r2SCAN+rVV10 run on amorphous HfO2 with 6.7 OH per nm², reaction [C6H4N3]* + Hf(NMe2)4 → NMe2* + [C6H4N3]Hf(NMe2)3* (Hf(NMe2)4 = tetrakis(dimethylamido)hafnium) at a full inhibitor layer of benzotriazole (bound by benzotriazole + OH* → C6H4N3* + H2O; 4.2 per nm²), 1.19 nm² cell (remark: not checked against measurements; from a constrained structure, not a true saddle; one patch of a glass that a learned potential made) finished: ETS − E(separated reactants) = 1.51 eV, activation energy from the adsorbed state = 2.37 eV
optB88-vdW//r2SCAN+rVV10 run on clean Ru(0001) surface, reaction Hf(MeCp)2Me2 → HfC7H10* + C6H7* + CH3* (in which further bonds part too; Hf(MeCp)2Me2 = dimethylbis(methylcyclopentadienyl)hafnium), 1.57 nm² of surface per supercell (remark: r2SCAN+rVV10 missed its lab check on barriers; a higher saddle may lie on the way; a lower path may exist; other bonds change too; the saddle may be that of another motion) finished: ETS − E(separated reactants) = -2.03 eV
optB88-vdW//r2SCAN+rVV10 run on clean Cu(111) surface, reaction [C4H9S]* + Ru(EtCp)(NC4H4) → EtCp* + [C4H9S]Ru(NC4H4) (Ru(EtCp)(NC4H4) = (ethylcyclopentadienyl)(pyrrolyl)ruthenium) at a full inhibitor layer of butanethiol (bound by BuSH → C4H9S* + ½ H2; 6.1 per nm²), less one molecule per cell,, 1.48 nm² of surface per supercell (remark: not checked against measurements; an inhibitor lifts off the surface, over an unknown barrier; an unconfirmed saddle; includes a rearrangement of the surface; the top may be a constrained point on the way into the layer) finished: ETS − E(separated reactants) = 1.66 eV, activation energy from the adsorbed state = 2.52 eV
rev-vdW-DF2//r2SCAN+rVV10 run on bare TiN(100), reaction Mo(cht)(CO)3 → Mo(cht)(CO)2* + CO* (Mo(cht)(CO)3 = tricarbonyl(cycloheptatriene)molybdenum) at a full inhibitor layer of aniline (bound by aniline → C6H6N* + ½ H2; 4.5 per nm²), 1.78 nm² cell (remark: not checked against measurements; from a constrained structure, not a true saddle; the inhibitors move aside, over an unknown barrier) finished: ETS − E(separated reactants) = 4.64 eV, activation energy from the adsorbed state = 5.08 eV, inhibitor-induced shift in transition-state energy (inhibited minus uninhibited surface, each at its best site) = 5.22 eV
rev-vdW-DF2//r2SCAN+rVV10 run on bare cubic TaN(100), distorted, reaction [C2H6N]* + HfCl4 → Cl* + [C2H6N]HfCl3 at a full inhibitor layer of bis(dimethylamino)dimethylsilane (bound by SiMe2(NMe2)2 → SiC4H12N* + C2H6N*; 1.3 per nm²), 1.54 nm² cell (remark: not checked against measurements; from a constrained structure, not a true saddle; its electronic state is in doubt; the ideal slab's distortion is peculiar to this cell; the true top may be higher) finished: ETS − E(separated reactants) = -0.18 eV, activation energy from the adsorbed state = 1.13 eV
optB88-vdW//r2SCAN+rVV10 run on clean W(110) surface, reaction Hf(NMe2)4 → C8H23HfN4* + H* (by C-H scission; Hf(NMe2)4 = tetrakis(dimethylamido)hafnium) at a full inhibitor layer of CF3C2H4SH (bound by CF3C2H4SH → C3H4SF3* + ½ H2; 6.1 per nm²), less one molecule per cell,, 1.48 nm² of surface per supercell (remark: not checked against measurements; the reference layer relaxed to a lower form) finished: ETS − E(separated reactants) = 1.68 eV, activation energy from the adsorbed state = 2.51 eV, inhibitor-induced shift in transition-state energy (inhibited minus uninhibited surface, each at its best site) = 4.60 eV, reaction energy with the products still adsorbed, referenced to the separated reactants = 0.01 eV
rev-vdW-DF2//r2SCAN+rVV10 run on silicon (100)-(2×1) surface in which every dimer carries one OH group and one hydrogen atom (OH always on the same side of the row), reaction O-H* + MoCl5 → O-MoCl4* + HCl, 1.18 nm² of surface per supercell (remark: r2SCAN+rVV10 missed its lab check on barriers; other bonds change too) finished: ETS − E(separated reactants) = -0.83 eV
r2SCAN+rVV10 run on disordered RuO₂/Ru(0001) with 3.8 OH nm⁻², a stand-in for ruthenium's native oxide, reaction O-H* + AlMe3 → O-AlMe2* + CH4 (AlMe3 = trimethylaluminium), 1.57 nm² of surface per supercell (remark: this method missed its lab check on barriers; a higher saddle may lie on the way; one patch of a glass that a learned potential made; the reference surface relaxed to a lower form) finished: ETS − E(separated reactants) = -1.49 eV
HSE06-D3(BJ)//r2SCAN+rVV10 run on wurtzite CoO(0001) with 5.7 bridging OH per nm² (a model of cobalt's native oxide), reaction O-[C3H9Si]* + HfCl4 → O-HfCl3* + [C3H9Si]Cl at a full inhibitor layer of (dimethylamino)trimethylsilane (bound by SiMe3(NMe2) + H* → SiC3H9* + C2H7N; 2.8 per nm²), less one molecule per cell,, 1.40 nm² cell (remark: not checked against measurements; a higher saddle may lie on the way; from a constrained structure, not a true saddle) finished: ETS − E(separated reactants) = -1.11 eV, activation energy from the adsorbed state = 2.48 eV
HSE06-D3(BJ)//r2SCAN+rVV10 run on clean, unfunctionalized surface of amorphous Al₂O₃, reaction [C6H6N]* + HfCl4 → Cl* + [C6H6N]HfCl3 at a full inhibitor layer of aniline (bound by aniline → C6H6N* + H*; 2.7 per nm²), 1.11 nm² of surface per supercell (remark: not checked against measurements; from a constrained structure, not a true saddle; one patch of a glass that a learned potential made; the products lie above the transition state) finished: ETS − E(separated reactants) = -0.72 eV
r2SCAN+rVV10 run on amorphous SiO2 with 4.1 OH per nm², reaction O-H* + Ru(EtCp)2 → O-Ru(EtCp)* + EtCpH (Ru(EtCp)2 = bis(ethylcyclopentadienyl)ruthenium) at a full inhibitor layer of phenylphosphonic acid (bound by PhPO3H2 + OH* → PC6H6O3* + H2O; 3.4 per nm²), less one molecule per cell,, 1.45 nm² cell (remark: not checked against measurements; from a constrained structure, not a true saddle; one patch of a glass that a learned potential made; the slab has a lower form) finished: ETS − E(separated reactants) = 1.59 eV, activation energy from the adsorbed state = 2.43 eV
rev-vdW-DF2//r2SCAN+rVV10 run on amorphous Si3N4 with 4.3 NH2 and 4.3 NH per nm², carrying the product of N-H* + CoCp2 → N-Co(C5H5)* + CpH, reaction Co(C5H5)* + H2 → CoH* + CpH, 1.16 nm² cell (remark: not checked against measurements; its edge-sharing tetrahedra may be unusually reactive; one patch of a glass that a learned potential made; the precursor's own reaction is doubtful; the reference surface relaxed to a lower form; the slab has a lower form) finished: ETS − E(separated reactants) = 0.37 eV, reaction energy with the products still adsorbed, referenced to the separated reactants = 0.36 eV, overall reaction energy, separated reactants to separated products = 1.48 eV, annealed-surface reaction energy, separated reactants to separated products = 1.80 eV, by-product desorption energy = 1.12 eV